Computed values

Within DFT-PBEsol, the PdAu(1 0 0) surface in Pmma (9.3 Å film) is found to have a γ_surf of 1.32 J/m².